First-principles data

Within TASK, the (11-20) surface of CdGaSbTe (space group R3m) (8.8 Å film) is found to have an EA of 3.33 eV.
Ca2AgIn (space group No. 51) was studied in PBEsol, where its unit-cell parameter a equals 5.234 Å, its unit-cell edge length b equals 3.729 Å, its unit cell dimension c equals 10.54 Å, its crystal density equals 4.888 g/cm3, its average distance from each atom to its closest neighbor equals 3.164 Å and its minimum interatomic distance equals 3.142 Å.
Within MS-PBEl, a Rh_In⁰ center in RhPt5In2 (space group No. 55) (32-atom cell, μ_i = μ_i(pure element)) (remark: doubtful: it includes the strain energy of another functional's geometry) is found to have a defect formation enthalpy ΔH_f of 1.72 eV.
A Sn_V center in Cs2AgVS4 (space group No. 70) (25% Sn doping) was studied in LDA (remark: doubtful), where its total magnetization of the cell equals 0.969 μ_B.
Within PBEsol, a (001) slab of Au3Cu (space group No. 59) (film thickness 9.8 Å) is found to have a workfunction of 5.13 eV.
Ag substituting for Cu in PtNiCuAl3 (space group P3m1) (1 in 6) was studied in MS-PBEl (remark: doubtful: it includes the strain energy of another functional's geometry), where its substitution energy equals 0.62 eV.
Within HSE06, a (100) slab of Hf2TiN3 (space group No. 11) (film thickness 5.4 Å) is found to have a workfunction of 3.85 eV.
AuGaSe2 (space group No. 84) was studied in PBEsol, where its average volume per atom equals 29.2 Å^3/atom.